Computed values

According to r2SCAN meta-GGA, the 121Sb Mössbauer resonance in Li4GaSbO6 (C2) has a Sb isomer shift relative to InSb of 7.98 mm/s, a nuclear quadrupole coupling constant of antimony of -1.00 mm/s, a principal component of the electric field gradient at the antimony site of 2.28 ×10²¹ V/m² and a (Vxx − Vyy)/Vzz at the Sb site of 0.96.
According to r2SCAN+rVV10, CsAlTe3 (P2_1/c) has a second-order elastic constant C46 of 1.9 GPa.
According to r2SCAN meta-GGA, VRuRhZn (F-43m) has a calculated energy gap of 0.00 eV.
At the r2SCAN+rVV10 level, C10H17Cl5ORuS2 (P-1) shows an E(VB) − E(VB−1) of 0.16 eV.
According to r2SCAN meta-GGA, La2PdInO6 (P2_1/c) has a bulk-to-shear modulus ratio of 2.94, a speed of longitudinal sound waves of 5.59 km/s, a shear sound velocity of 2.70 km/s, an average sound speed v_avg of 3.04 km/s, a θD of 379 K and a minimum lattice thermal conductivity of 1.1 W/m·K.
According to r2SCAN+rVV10, AuAsO2 (C2) has an electron DOS effective mass of 0.56 m_0, a Nc at 300 K of 1e+19 per cm³, a spacing of the two lowest CBs of 1.98 eV, an effective hole mass of 0.34 m_0, a valence band DOS mass of 0.99 m_0 and an effective density of states at the valence band edge at 300 K of 2.5e+19 per cm³.
According to r2SCAN meta-GGA, Ag2ScAlO4 (P-3m1) has an E(VB) − E(VB−1) of 0.05 eV.
At the r2SCAN shifted to the HSE06 gap with spin–orbit coupling level, BiAl2S4 (P4/nnc) shows a refractive index in the long-wavelength limit of 2.51, an ε∞ of 6.30, a real refractive index (589 nm) of 2.80, a long-wavelength birefringence of 0.097, a birefringence (λ = 589 nm) of 0.030 and a threshold energy for direct absorption of 1 per micrometer of 2.48 eV.
At the HSE06 hybrid DFT level, CaHg3F8 (Pm-3m) shows a calculated smallest direct gap of 3.71 eV, a calculated band gap including spin-orbit coupling of 3.38 eV and a calculated direct band gap with SOC of 3.38 eV.
At the r2SCAN+rVV10 level, AgOs2F12 (P-1) shows a magnitude of ms(Ag) with SOC of 0.24 Bohr magnetons, a magnitude of ms(Os) with SOC of 1.15 Bohr magnetons and a total spin mag. moment incl. SO coupling of 4.83 μB per formula unit.
According to r2SCAN meta-GGA, CaRhPdIn (F-43m) has a number of 5p electrons per indium atom in filled states of 2.2 and a centroid of the occupied In 5p PDOS (EF = 0) of -2.97 eV.
At the r2SCAN meta-GGA level, SrRu(BO3)2 (R-3) shows a basal-plane hole effective mass of 5.5 m_0 and a hole effective mass along c of 6.0 m_0.
At the r2SCAN meta-GGA level, Zr5Mn4Fe (P4/mmm) shows an incompressibility of 80 GPa.
At the r2SCAN meta-GGA level, FeNi8 (I4/mmm) shows a second-order elastic constant C11 of 393 GPa, a second-order elastic constant C12 of 88.5 GPa, a second-order elastic constant C13 of 176 GPa, a second-order elastic constant C33 of 307 GPa, a second-order elastic constant C44 of 151 GPa and a second-order elastic constant C66 of 65.9 GPa.
At the r2SCAN meta-GGA level, KPbF3 (P2_13) shows a principal component of the electric field gradient at the potassium site of -0.129 ×10²¹ V/m², a (Vxx − Vyy)/Vzz at the K site of 0.00, a K NQCC (absolute value) of 0.189 MHz, a highest-frequency K NQR line of 0.094 MHz, a principal component of the electric field gradient at the lead site of -13.6 ×10²¹ V/m² and a (Vxx − Vyy)/Vzz at the Pb site of 0.00.
At the r2SCAN+U level, Ti5NbO12 (C2/m) shows a Ti 3d PDOS at EF (states/eV/Ti atom) of 0.83, a Nb 4d PDOS at EF (states/eV/Nb atom) of 0.76 and an O 2p PDOS at EF (states/eV/O atom) of 0.024.
According to r2SCAN meta-GGA, Ag3Bi3NpS8 (R-3m) has a principal component of the electric field gradient at the silver site of -1.35 ×10²¹ V/m², a (Vxx − Vyy)/Vzz at the Ag site of 0.64, a principal component of the electric field gradient at the bismuth site of -3.78 ×10²¹ V/m², a (Vxx − Vyy)/Vzz at the Bi site of 0.37, a Bi NQCC (absolute value) of 38.6 MHz and a highest-frequency Bi NQR line of 6.35 MHz.
According to r2SCAN meta-GGA, CsErP4O12 (P21/c) has a number of 5p electrons per cesium atom in filled states of 6.0, a Cs 5p-band center vs. VBM (occupied states) of -5.37 eV, a number of 5d electrons per erbium atom in filled states of 1.1, an Er 5d-band center vs. VBM (occupied states) of -3.55 eV, a number of 3p electrons per phosphorus atom in filled states of 1.1 and a P 3p-band center vs. VBM (occupied states) of -5.45 eV.
According to r2SCAN+rVV10, SrAlBi (Pnma) has a V/N of 31.7 Å^3/atom.
At the r2SCAN meta-GGA level, Hf4AuAlC2 (P-6m2) shows a real part of the dielectric constant at a wavelength of 633 nm of 0.79 and an absorptive part ε2 of the complex permittivity for 633 nm light of 12.
According to HSE06 hybrid DFT, C12H11NO6 (P-1) has a calculated smallest direct gap of 3.16 eV and a calculated band gap including spin-orbit coupling of 3.16 eV.
At the r2SCAN meta-GGA level, YbPdIn4 (Cmcm) shows an incompressibility of 66 GPa.
At the r2SCAN meta-GGA level, Ag5Cl5F2 (C2/m) shows a logarithmic derivative of the magnetic moment with respect to volume of 0.73 and a K of 24.3 GPa.
At the r2SCAN+rVV10 shifted to the HSE06 gap level, C6H6N4S4 (C2/c) shows a refractive index in the long-wavelength limit of 1.91, an ε∞ of 3.65, a real refractive index (589 nm) of 1.96, a long-wavelength birefringence of 0.317, a birefringence (λ = 589 nm) of 0.344 and an Abbe number (νd) of 25.
At the r2SCAN meta-GGA level, Sr2Au5Ge3 (Ibam) shows a plasma energy of 3.17 eV, a r.m.s. Fermi speed of 5.06 ×10⁵ m/s, an electrical resistivity times electron MFP of 26.5 ×10⁻¹⁶ Ω m², an ωp,min of 2.89 eV, a plasma frequency along the direction where it is highest of 3.58 eV and a figure of merit ρλ along the optimal transport axis of 20.4 ×10⁻¹⁶ Ω m².
At the r2SCAN+rVV10 level, Tl3AtF2 (P2_1/m) shows an electron effective mass at 3° from the normal to the ab plane of 0.29 m_0, a conduction-band effective mass at 3° from the a axis of 0.62 m_0 and an electron effective mass along [010] of 1.1 m_0.
According to r2SCAN+rVV10, Na2SnSe3 (C2/m) has a convex hull distance ΔE_hull of 0.0 meV/atom, an E_coh of 3.26 eV per atom, a crystal density of 4.62 g/cm^3 and a ΔHf (incl. SOC) of -0.946 eV per atom. Experiment gives Na2SnSe3 (monoclinic) a density of 3.92 g/cm³ (experimental density).
According to r2SCAN meta-GGA, Sc5Zn2Sn (I4/mcm) has a net spin moment of 0.00 μ_B/atom.
According to r2SCAN meta-GGA, CrMnFeSb (F-43m) has a real part of the dielectric constant at a wavelength of 633 nm of 10 and an absorptive part ε2 of the complex permittivity for 633 nm light of 19.
According to r2SCAN+rVV10 shifted to the HSE06 gap, (HCl)2(Cl2) (Cm) has a threshold energy for direct absorption of 1 per micrometer of 4.61 eV, a calculated absorption onset energy minus bandgap of 0.43 eV, a threshold energy for direct absorption of 10 per micrometer of 5.33 eV, an absorption coefficient at 589 nm from direct transitions of 0.00 per μm and an ideal solar cell efficiency for a 0.5 μm thick absorber with direct absorption only of 0.0 %.
At the r2SCAN meta-GGA level, Mn2Co3Ga (Cmmm) shows a formation energy of -0.17 eV per atom.
According to r2SCAN meta-GGA, YPd2AgGa2 (P-3m1) has a mean Bader charge on yttrium atoms of 1.79 e, a mean Bader charge on palladium atoms of -0.95 e, a mean Bader charge on silver atoms of -0.15 e and a mean Bader charge on gallium atoms of 0.13 e.